1. Sr2Sc2Ge2O (space group No. 139): Boltzmann equation in the hybrid HSE06 share of the lattice thermal conductivity that is tunnelling between modes at 300 K by the Boltzmann equation in HSE06 2.09 %, mean width of the phonons, as a share of their frequency, in HSE06 at 300 K 1.2 %
2. holmium stannate (space group No. 227): Boltzmann equation in the hybrid HSE06 share of the lattice thermal conductivity that is tunnelling between modes at 300 K by the Boltzmann equation in HSE06 20.00 %, ratio of the best direction's lattice thermal conductivity to the worst's at 300 K by the Boltzmann equation in HSE06 1.00, lattice thermal conductivity in its worst direction at 300 K by the Boltzmann equation in HSE06 2.77 W/(m K), mean width of the phonons, as a share of their frequency, at 300 K by the Boltzmann equation in HSE06 4.70 %, mean lattice thermal conductivity in HSE06 at 300 K 2.77 W/(m K)
3. La2SeS2 (space group P-3m1): Boltzmann equation in the hybrid HSE06 share of the lattice thermal conductivity that is tunnelling between modes at 300 K by the Boltzmann equation in HSE06 3.00 %, ratio of the best direction's lattice thermal conductivity to the worst's at 300 K by the Boltzmann equation in HSE06 1.07, lattice thermal conductivity in its worst direction at 300 K by the Boltzmann equation in HSE06 2.54 W/(m K), mean width of the phonons, as a share of their frequency, at 300 K by the Boltzmann equation in HSE06 2.30 %, mean lattice thermal conductivity in HSE06 at 300 K 2.6 W/(m K)
4. MgGa2GeN4 (space group No. 121): Boltzmann equation in the hybrid HSE06 share of the lattice thermal conductivity that is tunnelling between modes at 300 K by the Boltzmann equation in HSE06 0.15 %, ratio of the best direction's lattice thermal conductivity to the worst's at 300 K by the Boltzmann equation in HSE06 1.01, lattice thermal conductivity in HSE06 at 300 K in the worst direction 90.87 W/(m K), mean width of the phonons, as a share of their frequency, at 300 K by the Boltzmann equation in HSE06 0.41 %, mean lattice thermal conductivity at 300 K by the Boltzmann equation in HSE06 91.23 W/(m K)
5. BaSrTa2O7 (space group No. 71): Boltzmann equation in the hybrid HSE06 share of the lattice thermal conductivity that is tunnelling between modes at 300 K by the Boltzmann equation in HSE06 14.15 %, ratio of the best direction's lattice thermal conductivity to the worst's at 300 K by the Boltzmann equation in HSE06 3.09, lattice thermal conductivity in its worst direction at 300 K by the Boltzmann equation in HSE06 1.83 W/(m K), mean width of the phonons, as a share of their frequency, at 300 K by the Boltzmann equation in HSE06 2.72 %, mean lattice thermal conductivity in HSE06 at 300 K 4 W/(m K)
6. NaPt2Se3 (space group No. 186): Boltzmann equation in the hybrid HSE06 share of the lattice thermal conductivity that is tunnelling between modes at 300 K by the Boltzmann equation in HSE06 6.31 %, ratio of the best direction's lattice thermal conductivity to the worst's at 300 K by the Boltzmann equation in HSE06 10.68, lattice thermal conductivity in its worst direction at 300 K by the Boltzmann equation in HSE06 0.32 W/(m K), mean width of the phonons, as a share of their frequency, at 300 K by the Boltzmann equation in HSE06 2.32 %, mean lattice thermal conductivity in HSE06 at 300 K 2.38 W/(m K)
7. Be2TeSe (space group No. 122): Boltzmann equation in the hybrid HSE06 share of the lattice thermal conductivity that is tunnelling between modes at 300 K by the Boltzmann equation in HSE06 0.00 %, ratio of the best direction's lattice thermal conductivity to the worst's at 300 K by the Boltzmann equation in HSE06 1.01, lattice thermal conductivity in its worst direction at 300 K by the Boltzmann equation in HSE06 46.13 W/(m K), mean width of the phonons, as a share of their frequency, at 300 K by the Boltzmann equation in HSE06 0.20 %, mean lattice thermal conductivity in HSE06 at 300 K 46.3 W/(m K)
8. MgBeSe2 (space group No. 122): Boltzmann equation in the hybrid HSE06 share of the lattice thermal conductivity that is tunnelling between modes at 300 K by the Boltzmann equation in HSE06 0.75 %, ratio of the best direction's lattice thermal conductivity to the worst's at 300 K by the Boltzmann equation in HSE06 1.16, lattice thermal conductivity in its worst direction at 300 K by the Boltzmann equation in HSE06 17.32 W/(m K), mean width of the phonons, as a share of their frequency, at 300 K by the Boltzmann equation in HSE06 0.59 %, mean lattice thermal conductivity at 300 K by the Boltzmann equation in HSE06 19.14 W/(m K), mean lattice thermal conductivity in HSE06 at 300 K in grains of 20 nm 4.17 W/(m K)
9. silver aluminum telluride (space group No. 122): Boltzmann equation in the hybrid HSE06 share of the lattice thermal conductivity that is tunnelling between modes at 300 K by the Boltzmann equation in HSE06 4.00 %, ratio of the best direction's lattice thermal conductivity to the worst's at 300 K by the Boltzmann equation in HSE06 1.07, lattice thermal conductivity in its worst direction at 300 K by the Boltzmann equation in HSE06 1.87 W/(m K), mean width of the phonons, as a share of their frequency, at 300 K by the Boltzmann equation in HSE06 2.20 %, mean lattice thermal conductivity in HSE06 at 300 K 1.96 W/(m K)
10. Li5NbO5 (space group C2/m): Boltzmann equation in the hybrid HSE06 share of the lattice thermal conductivity that is tunnelling between modes at 300 K by the Boltzmann equation in HSE06 23.47 %, ratio of the lattice thermal conductivity in HSE06 at 300 K in the best direction to that in the worst 2.3, lattice thermal conductivity in HSE06 at 300 K in the worst direction 2.31 W/(m K), mean width of the phonons, as a share of their frequency, in HSE06 at 300 K 7.1 %, mean lattice thermal conductivity at 300 K by the Boltzmann equation in HSE06 3.39 W/(m K)
11. CaSnO3 (space group Pnma): Boltzmann equation in the hybrid HSE06 share of the lattice thermal conductivity that is tunnelling between modes at 300 K by the Boltzmann equation in HSE06 8.11 %, ratio of the best direction's lattice thermal conductivity to the worst's at 300 K by the Boltzmann equation in HSE06 1.09, lattice thermal conductivity in its worst direction at 300 K by the Boltzmann equation in HSE06 6.34 W/(m K), mean width of the phonons, as a share of their frequency, at 300 K by the Boltzmann equation in HSE06 2.07 %, mean lattice thermal conductivity at 300 K by the Boltzmann equation in HSE06 6.70 W/(m K), mean lattice thermal conductivity in HSE06 at 300 K in grains of 20 nm 3.17 W/(m K) [observed: thermal conductivity = 0.0302 W/(cm K) (317.9 K, specimen density 5.08 g/cm3, 0.57% water absorption, second run)]
12. Cu3Se2S (space group No. 63): Boltzmann equation in the hybrid HSE06 share of the lattice thermal conductivity that is tunnelling between modes at 300 K by the Boltzmann equation in HSE06 5.53 %, mean width of the phonons, as a share of their frequency, in HSE06 at 300 K 3.3 %
13. copper metavanadate (space group No. 2): Boltzmann equation in the hybrid HSE06 share of the lattice thermal conductivity that is tunnelling between modes at 300 K by the Boltzmann equation in HSE06 10.24 %, mean width of the phonons, as a share of their frequency, at 300 K by the Boltzmann equation in HSE06 3.15 %
14. tetragonal barium molybdate: Boltzmann equation in the hybrid HSE06 share of the lattice thermal conductivity that is tunnelling between modes at 300 K by the Boltzmann equation in HSE06 10.84 %, ratio of the best direction's lattice thermal conductivity to the worst's at 300 K by the Boltzmann equation in HSE06 1.20, lattice thermal conductivity in its worst direction at 300 K by the Boltzmann equation in HSE06 1.90 W/(m K), mean width of the phonons, as a share of their frequency, at 300 K by the Boltzmann equation in HSE06 2.51 %, mean lattice thermal conductivity in HSE06 at 300 K 2.16 W/(m K)
15. RbIn3O5 (space group No. 62): Boltzmann equation in the hybrid HSE06 share of the lattice thermal conductivity that is tunnelling between modes at 300 K by the Boltzmann equation in HSE06 17.26 %, mean width of the phonons, as a share of their frequency, at 300 K by the Boltzmann equation in HSE06 3.64 %
16. magnesium metaborate (space group No. 15): Boltzmann equation in the hybrid HSE06 share of the lattice thermal conductivity that is tunnelling between modes at 300 K by the Boltzmann equation in HSE06 3.00 %, ratio of the lattice thermal conductivity in HSE06 at 300 K in the best direction to that in the worst 2.5, lattice thermal conductivity in HSE06 at 300 K in the worst direction 11.32 W/(m K), mean width of the phonons, as a share of their frequency, in HSE06 at 300 K 0.9 %, mean lattice thermal conductivity at 300 K by the Boltzmann equation in HSE06 19.03 W/(m K)